{"formula": "α-Ge", "case": "O(i)-B(Ge) pair, at the measured lattice, charge -1, atom: O with 1 B at 1.37 Å and 1 Ge at 1.79 Å, part of the defect", "xc": "r²SCAN ΔSCF", "remark": "such values missed their lab check; one k-point can split like atoms by about 0.3 eV", "core-level O 1s binding-energy shift (relative to interstitial O at charge 0) [eV]": 0.31, "initial-state part of the O 1s shift (relative to interstitial O at charge 0) [eV]": 0.05, "final-state (screening) part of the O 1s shift (relative to interstitial O at charge 0) [eV]": 0.26}
{"formula": "amorphous InGaZnO4 (a-InGaZnO4)", "case": "O atom (of a hydroxyl; neighbours Zn at 1.96 Å (which has 5 O), Zn at 2.10 Å (4 O), In at 2.25 Å (5 O); H at 0.978 Å; 0.98 Å from the defect) at interstitial H (charge -1; as a hydroxyl; nearest metals Zn at 2.4 Å, In at 2.6 Å, In at 2.6 Å, Zn at 2.8 Å and In at 3.2 Å)", "xc": "r²SCAN ΔSCF", "remark": "a learned potential made the glass; it may ionize in a larger cell; metals trap two of the electrons, and in HSE06 such forms are almost never as stable as charge +1; includes a lasting rearrangement of the glass; without the cell's charged background, about 0.2 eV higher per unit of positive charge", "core-level O 1s binding-energy shift (relative to its element's mean in the defect-free film) [eV]": 1.36}
{"formula": "β-Si3N4", "case": "v(N)-O(N) pair, charge 0, on the N site with 3 Si at 1.73 Å and the N site with 3 Si at 1.73 to 1.74 Å, atom: O with 2 Si at 1.65 Å, part of the defect", "xc": "HSE06 ΔSCF on r²SCAN geometries", "remark": "such values missed their lab check", "core-level O 1s binding-energy shift (relative to O on N's site at charge +1) [eV]": -1.90}
{"formula": "hydroxylated (-111) face of monoclinic-phase HfO2 bearing 2.3 terminal and 2.3 bridging OH groups per square nanometer", "case": "O atom (bonded to Mo, and to Hf of the surface) of intact adsorbed MoO2Cl2, 0.76 nm⁻² coverage", "xc": "r²SCAN ΔSCF on r²SCAN+rVV10 geometries", "remark": "not checked against measurements", "core-level O 1s binding-energy shift (relative to O bonded to Mo in gaseous MoO2Cl2) [eV]": -2.47, "initial-state part of the O 1s shift (relative to O bonded to Mo in gaseous MoO2Cl2) [eV]": -1.02, "final-state (screening) part of the O 1s shift (relative to O bonded to Mo in gaseous MoO2Cl2) [eV]": -1.45}
{"formula": "amorphous InGaZnO_x (In/Ga/Zn molar ratio 10/1/1)", "case": "O atom (neighbours In at 2.04 Å (which has 5 O), In at 2.08 Å (5 O), In at 2.22 Å (5 O); 2.71 Å from the defect) at interstitial H (charge -1; as H on metal; nearest metals In at 1.8 Å, In at 1.8 Å, In at 3.2 Å, In at 3.3 Å and In at 3.5 Å)", "xc": "LAK ΔSCF on r²SCAN geometries", "remark": "not checked against measurements; a learned potential made the glass; usually not the lowest form at this charge; includes a lasting rearrangement of the glass; without the cell's charged background, about 0.2 eV higher per unit of positive charge", "core-level O 1s binding-energy shift (relative to its element's mean in the defect-free film) [eV]": -0.18}
{"formula": "bilayer of a-SiO2 on top of a-InGaZnO4", "case": "O atom (bonded to 2 Si at 1.59 to 1.63 Å with an angle of 158°; 2.9 Å from the defect's centre; 1.8 Å into the amorphous SiO2 from the interface) at an O vacancy with added Cl (charge +1; 0.6 Å into the amorphous InGaZnO4 from the interface) in a stack", "xc": "r²SCAN ΔSCF on HSE06 geometries", "remark": "atoms' shifts narrowly missed their lab check; one small model of the interface; includes a wider rearrangement of the stack", "core-level O 1s binding-energy shift (relative to the same atom without the defect) [eV]": 0.53}
{"formula": "MgO", "sg": "Fm-3m", "case": "Ge on Mg's site, charge 0, atom: O with 5 Mg at 2.02 to 2.13 Å and 1 Ge at 2.23 Å, 2.2 Å from the defect", "xc": "HSE06 ΔSCF on r²SCAN geometries", "remark": "such values missed their lab check", "core-level O 1s binding-energy shift (relative to the perfect crystal) [eV]": -0.35}
{"formula": "alpha-Al2O3", "case": "Pb(Al) center, charge -1, atom: O with 3 Al at 1.78 to 1.89 Å, 1 Pb at 2.19 Å and 1 O at 2.28 Å, 2.2 Å from the defect", "xc": "PBEsol ΔSCF on r²SCAN geometries", "remark": "such values missed their lab check", "core-level O 1s binding-energy shift (relative to the perfect crystal) [eV]": -1.32}
{"formula": "gallium zinc oxide (amorphous, 5 Ga per 1 Zn)", "case": "hydroxyl's O at interstitial H (charge +1)", "xc": "r²SCAN ΔSCF", "remark": "a learned potential made the glass; without the cell's charged background, about 0.2 eV higher per unit of positive charge; some sites include a lasting rearrangement of the glass", "core-level O 1s binding-energy shift (relative to its element's mean in the defect-free film, mean over 8 sites) [eV]": 1.28, "core-level O 1s binding-energy shift (relative to its element's mean in the defect-free film, lowest of 8 sites) [eV]": 0.77, "core-level O 1s binding-energy shift (relative to its element's mean in the defect-free film, highest of 8 sites) [eV]": 1.72}
{"formula": "indium zinc oxide (amorphous, 2 In per 1 Zn)", "case": "O atom (neighbours Zn at 1.93 Å (which has 4 O), In at 2.18 Å (5 O), In at 2.22 Å (5 O), In at 2.44 Å (6 O); 2.55 Å from the defect) at interstitial H (charge -1; as H on metal; nearest metals In at 1.9 Å, In at 2.1 Å, In at 3.6 Å, In at 3.7 Å and In at 3.8 Å)", "xc": "HSE06 ΔSCF on r²SCAN geometries", "remark": "not checked against measurements; a learned potential made the glass; usually not the lowest form at this charge; without the cell's charged background, about 0.2 eV higher per unit of positive charge", "core-level O 1s binding-energy shift (relative to its element's mean in the defect-free film) [eV]": -0.54}
{"formula": "SiO2 on Si0.5Ge0.5(001) biaxially strained to the Si lattice constant", "case": "O atom (bonded to 2 Si at 1.61 to 1.68 Å with an angle of 134°; 3.3 Å from the defect's centre; 0.8 Å into the amorphous SiO2 from the interface) at a Si dangling bond (backed by two Si and one Ge) (charge -1; 0.5 Å into the Si0.5Ge0.5 from the interface) in a stack", "xc": "PBEsol ΔSCF on HSE06 geometries", "remark": "atoms' shifts narrowly missed their lab check; one small model of the interface; the alloy is an ordered stand-in", "core-level O 1s binding-energy shift (relative to the mean line inside the amorphous SiO2 without the defect) [eV]": -1.58, "initial-state part of the O 1s shift (relative to the mean line inside the amorphous SiO2 without the defect) [eV]": -0.52, "final-state (screening) part of the O 1s shift (relative to the mean line inside the amorphous SiO2 without the defect) [eV]": -1.06}
{"formula": "amorphous InGaZnO_x (In/Ga/Zn molar ratio 1/3/6)", "case": "O atom (neighbours Ga at 1.80 Å (which has 3 O), Ga at 1.85 Å (3 O), Zn at 2.03 Å (4 O); 2.58 Å from the defect) at an O vacancy holding one H (charge -1; as H on metal; the missing O was bonded to 1 Ga and 3 Zn; nearest metals Ga at 1.8 Å, Zn at 1.9 Å, Zn at 2.2 Å, Zn at 2.6 Å and Zn at 3.3 Å)", "xc": "HSE06 ΔSCF on r²SCAN geometries", "remark": "not checked against measurements; a learned potential made the glass; metals trap two of the electrons, and in HSE06 such forms are almost never as stable as charge +1; without the cell's charged background, about 0.2 eV higher per unit of positive charge", "core-level O 1s binding-energy shift (relative to its element's mean in the defect-free film) [eV]": 0.20}
{"formula": "Si(111)–SiO2 interface", "case": "O atom (bonded to 2 Si at 1.62 Å with an angle of 148°; 2.5 Å from the defect's centre; 1.0 Å into the amorphous SiO2 from the interface) at interstitial H (charge +1; 0.7 Å into the Si from the interface) in a stack", "xc": "HSE06 ΔSCF", "remark": "atoms' shifts narrowly missed their lab check; one small model of the interface", "core-level O 1s binding-energy shift (relative to the mean line inside the amorphous SiO2 without the defect) [eV]": -0.08}
{"formula": "amorphous InGaZnO_x (In/Ga/Zn molar ratio 1/1/2)", "case": "O atom (of a hydroxyl; neighbours Zn at 1.98 Å (which has 5 O), Zn at 2.05 Å (4 O), In at 2.33 Å (6 O); H at 1.002 Å; 1.0 Å from the defect) at interstitial H (charge +1; as a hydroxyl; nearest metals Zn at 2.2 Å, Zn at 2.4 Å, Zn at 2.5 Å, Ga at 2.5 Å and In at 2.7 Å)", "xc": "r²SCAN ΔSCF", "remark": "a learned potential made the glass; without the cell's charged background, about 0.2 eV higher per unit of positive charge", "core-level O 1s binding-energy shift (relative to its element's mean in the defect-free film) [eV]": 1.36}
{"formula": "amorphous HfO2 on amorphous InGa3Zn2O8", "case": "O atom (bonded to 4 Hf at 2.11 to 2.33 Å; 6.0 Å into the amorphous HfO2 from the interface) in a stack", "xc": "HSE06 ΔSCF", "remark": "atoms' shifts narrowly missed their lab check; one small model of the interface; includes this model's interface dipole", "core-level O 1s binding-energy shift (relative to the mean line inside the amorphous InGa3Zn2O8) [eV]": -1.13}
{"formula": "amorphous InGaZnO_x (In/Ga/Zn molar ratio 2/3/1)", "case": "O atom (neighbours Ga at 1.85 Å (which has 4 O), Ga at 1.86 Å (4 O), In at 2.13 Å (5 O); 3.92 Å from the defect) at an O vacancy (charge 0; the missing O was bonded to 1 In and 3 Ga; nearest metals In at 1.8 Å, Ga at 2.0 Å, Ga at 2.3 Å, Ga at 2.3 Å and Zn at 3.5 Å)", "xc": "HSE06 ΔSCF on r²SCAN geometries", "remark": "not checked against measurements; a learned potential made the glass", "core-level O 1s binding-energy shift (relative to its element's mean in the defect-free film) [eV]": 0.43}
{"formula": "amorphous InGaZnO_x (In/Ga/Zn molar ratio 1/3/2)", "case": "O atom (neighbours Ga at 1.87 Å (which has 5 O), Ga at 1.90 Å (4 O), Zn at 1.98 Å (4 O); 3.96 Å from the defect) at an O vacancy (charge +2; the missing O was bonded to 1 In, 1 Ga and 1 Zn; nearest metals In at 2.2 Å, Ga at 2.5 Å, Zn at 2.7 Å, Zn at 3.0 Å and Ga at 3.8 Å)", "xc": "HSE06 ΔSCF on r²SCAN geometries", "remark": "not checked against measurements; a learned potential made the glass; includes a lasting rearrangement of the glass; without the cell's charged background, about 0.2 eV higher per unit of positive charge", "core-level O 1s binding-energy shift (relative to its element's mean in the defect-free film) [eV]": 0.25}
{"formula": "monoclinic Ga2O3", "case": "O(i)-O(i) pair, charge 0, on the O site with 3 Ga at 1.84 to 1.94 Å, atom: O with 1 O at 1.47 Å and 1 Ga at 1.89 Å, part of the defect", "xc": "HSE06 ΔSCF on r²SCAN geometries", "remark": "such values missed their lab check", "core-level O 1s binding-energy shift (relative to the mean over O's sites in the perfect crystal) [eV]": 1.38}
{"formula": "metal-insulator-metal stack (amorphous HfO2, TiN(001) electrodes, O excess of 5.2 atoms/nm²)", "case": "O atom (bonded to 5 Ti at 2.05 to 2.23 Å; 0.1 Å from the defect's centre; in the electrode's outer plane) at an N vacancy (in the electrode's outer plane) in a stack", "xc": "LAK ΔSCF on r²SCAN geometries", "remark": "atoms' shifts narrowly missed their lab check; one small model of the interface; the stack has a lower, rebuilt form; atoms move off their sites", "core-level O 1s binding-energy shift (relative to the same atom without the defect) [eV]": 1.12}
{"formula": "Al2O3 on GaN(0001)", "case": "O atom (bonded to 3 Al at 1.70 to 1.88 Å; 5.0 Å from the defect's centre; 5.1 Å into the amorphous Al2O3 from the interface at the Ga face (0001) of GaN) at an O vacancy (charge 0; 3.6 Å into the amorphous Al2O3 from the interface at the Ga face (0001) of GaN) in a stack", "xc": "PBEsol ΔSCF on HSE06 geometries", "remark": "atoms' shifts narrowly missed their lab check; one small model of the interface; the glass has partly ordered", "core-level O 1s binding-energy shift (relative to the same atom without the defect) [eV]": 0.01, "initial-state part of the O 1s shift (relative to the same atom without the defect) [eV]": 0.00, "final-state (screening) part of the O 1s shift (relative to the same atom without the defect) [eV]": 0.01}
{"formula": "amorphous Al2O3 on amorphous InGa3Zn2O8", "case": "O atom (bonded to 2 Ga at 1.85 to 1.89 Å and 1 Zn at 2.07 Å; 1.0 Å into the amorphous InGa3Zn2O8 from the interface) in a stack", "xc": "HSE06 ΔSCF", "remark": "atoms' shifts narrowly missed their lab check; one small model of the interface", "core-level O 1s binding-energy shift (relative to the mean line inside the amorphous InGa3Zn2O8) [eV]": -0.22}
{"formula": "indium zinc oxide (amorphous, 1 In per 2 Zn)", "case": "O atom (neighbours Zn at 1.96 Å (which has 4 O), Zn at 1.99 Å (4 O), In at 2.20 Å (5 O), In at 2.26 Å (6 O)), sample 2, generated by quenching, no defect introduced", "xc": "LAK ΔSCF on r²SCAN geometries", "remark": "not checked against measurements; a learned potential made the glass", "core-level O 1s binding-energy shift (relative to its element's mean in the defect-free film) [eV]": 0.18}
{"formula": "α-cristobalite SiO2(101) surface with 4.9 single silanol groups per nm²", "case": "O atom (in C3H9O3Si; bonded to O and C; accepting an H bond from O) of the adsorbed product of the step O-SiMe3* + O3 → O-SiMe2(OOOMe)* (earlier: SiMe3(NMe2) binds at O-H and loses NMe2 as HNMe2), 0.61 nm⁻² coverage", "xc": "HSE06 ΔSCF on r²SCAN+rVV10 geometries", "remark": "not checked against measurements; the product may have lower forms; less sure, as electrons probably drifted into a level that the hole pulls down", "core-level O 1s binding-energy shift (relative to O bonded to O in gaseous O3) [eV]": -1.48}
{"formula": "Si(001)–Si2N2O interface", "case": "O atom (bonded to 2 Si at 1.60 to 1.62 Å with an angle of 116°; 2.6 Å from the defect's centre; 4.1 Å into the amorphous Si2N2O from the interface) at a Si dangling bond (backed by two N and one O) with added OH (charge 0; 3.9 Å into the amorphous Si2N2O from the interface) in a stack", "xc": "HSE06 ΔSCF", "remark": "atoms' shifts narrowly missed their lab check; one small model of the interface", "core-level O 1s binding-energy shift (relative to the mean line inside the amorphous Si2N2O without the defect) [eV]": 0.74}
{"formula": "bilayer of a-Al2O3 on top of a-InGaZnO4", "case": "O atom (bonded to 1 Zn at 1.93 Å and 3 In at 2.15 to 2.21 Å; 2.5 Å from the defect's centre; 3.1 Å into the amorphous InGaZnO4 from the interface) at an O vacancy with added NH (charge 0; 1.2 Å into the amorphous InGaZnO4 from the interface) in a stack", "xc": "PBEsol ΔSCF on HSE06 geometries", "remark": "atoms' shifts narrowly missed their lab check; one small model of the interface", "core-level O 1s binding-energy shift (relative to the same atom without the defect) [eV]": -0.11, "initial-state part of the O 1s shift (relative to the same atom without the defect) [eV]": -0.08, "final-state (screening) part of the O 1s shift (relative to the same atom without the defect) [eV]": -0.03}
{"formula": "metal-insulator-metal stack (amorphous Al2O3, TiN(001) electrodes, O excess of 5.2 atoms/nm²)", "case": "O atom (bonded to 2 Al at 1.83 to 1.91 Å and 1 Y at 2.26 Å; bonded to the added Y; 4.2 Å into the amorphous Al2O3 from the electrode's outer plane) at Y on Al's site (3.6 Å into the amorphous Al2O3 from the electrode's outer plane) in a stack", "xc": "PBEsol ΔSCF on r²SCAN geometries", "remark": "atoms' shifts narrowly missed their lab check; one small model of the interface; the stack has a lower, rebuilt form; includes a wider rearrangement of the stack; atoms move off their sites", "core-level O 1s binding-energy shift (relative to the same atom without the defect) [eV]": -0.07, "initial-state part of the O 1s shift (relative to the same atom without the defect) [eV]": 0.12, "final-state (screening) part of the O 1s shift (relative to the same atom without the defect) [eV]": -0.19}
{"formula": "amorphous In-Ga-Zn oxide (In:Ga:Zn = 5:1:3)", "case": "O atom (of a hydroxyl; neighbours In at 2.16 Å (which has 6 O), In at 2.17 Å (6 O), In at 2.38 Å (5 O); H at 1.003 Å; 1.0 Å from the defect) at interstitial H (charge +1; as a hydroxyl; nearest metals Zn at 2.4 Å, In at 2.7 Å, In at 2.9 Å, In at 2.9 Å and In at 2.9 Å)", "xc": "r²SCAN ΔSCF", "remark": "a learned potential made the glass; includes a lasting rearrangement of the glass; without the cell's charged background, about 0.2 eV higher per unit of positive charge", "core-level O 1s binding-energy shift (relative to its element's mean in the defect-free film) [eV]": 0.69}
{"formula": "HfO2/SiO2 on a (110)-oriented silicon substrate", "case": "O atom (bonded to 3 Si at 1.77 to 1.96 Å; 2.0 Å from the defect's centre; 1.0 Å into the amorphous SiO2 from the Si/SiO2 interface at the channel's upper face) at a Si dangling bond (backed by three Si, a centre of the Pb family) (charge +1; 0.5 Å into the Si from the Si/SiO2 interface at the channel's upper face) in a stack", "xc": "r²SCAN ΔSCF on HSE06 geometries", "remark": "atoms' shifts narrowly missed their lab check; one small model of the interface", "core-level O 1s binding-energy shift (relative to the mean line inside the amorphous SiO2 on the channel's upper face without the defect) [eV]": 0.97}
{"formula": "amorphous InGaZnO_x (In/Ga/Zn molar ratio 2/1/3)", "case": "O atom (neighbours Ga at 1.89 Å (which has 4 O), In at 2.14 Å (5 O), In at 2.24 Å (5 O), In at 2.32 Å (5 O); 2.71 Å from the defect) at interstitial H (charge -1; as H on metal; nearest metals Ga at 1.7 Å, Zn at 2.0 Å, Zn at 2.4 Å, Zn at 2.8 Å and Zn at 3.2 Å)", "xc": "LAK ΔSCF on r²SCAN geometries", "remark": "not checked against measurements; a learned potential made the glass; usually not the lowest form at this charge; without the cell's charged background, about 0.2 eV higher per unit of positive charge", "core-level O 1s binding-energy shift (relative to its element's mean in the defect-free film) [eV]": -0.22}
{"formula": "amorphous Ga-Zn oxide (Ga:Zn = 1:1)", "case": "O atom (of a hydroxyl; neighbours Zn at 1.97 Å (which has 4 O), Zn at 1.98 Å (4 O), Zn at 2.26 Å (4 O); H at 0.973 Å; 0.97 Å from the defect) at interstitial H (charge -1; as a hydroxyl; nearest metals Zn at 2.5 Å, Ga at 2.6 Å, Zn at 2.6 Å, Zn at 2.6 Å and Zn at 2.6 Å)", "xc": "HSE06 ΔSCF on r²SCAN geometries", "remark": "a learned potential made the glass; it may ionize in a larger cell; metals trap two of the electrons, and in HSE06 such forms are almost never as stable as charge +1; includes a lasting rearrangement of the glass; without the cell's charged background, about 0.2 eV higher per unit of positive charge", "core-level O 1s binding-energy shift (relative to its element's mean in the defect-free film) [eV]": 1.21}
{"formula": "amorphous layers of HfO2 and SiO2 between TiN(001) contacts with 1.7 × 10¹⁴ cm⁻² of additional oxygen", "case": "O atom (bonded to 1 Si at 1.65 Å and 2 Hf at 2.12 to 2.35 Å; bonded to the added Si; 4.4 Å into the amorphous HfO2 from the electrode's outer plane) at Si on Hf's site (3.4 Å into the amorphous HfO2 from the electrode's outer plane) in a stack", "xc": "PBEsol ΔSCF on r²SCAN geometries", "remark": "atoms' shifts narrowly missed their lab check; one small model of the interface; includes a wider rearrangement of the stack", "core-level O 1s binding-energy shift (relative to the same atom without the defect) [eV]": 1.01, "initial-state part of the O 1s shift (relative to the same atom without the defect) [eV]": 0.53, "final-state (screening) part of the O 1s shift (relative to the same atom without the defect) [eV]": 0.48}
{"formula": "W/a-Al2O3/W junction with (110)-oriented electrodes", "case": "O atom (bonded to 3 Al at 1.85 to 1.86 Å; 4.0 Å into the amorphous Al2O3 from the electrode's outer plane) in a stack", "xc": "LAK ΔSCF on r²SCAN geometries", "remark": "atoms' shifts narrowly missed their lab check; one small model of the interface; the stack has a lower, rebuilt form; the shift's zero is unsure by a few tenths of an eV", "core-level O 1s binding-energy shift (relative to the mean line 3 to 5.5 Å from the metal in the amorphous Al2O3) [eV]": -0.11}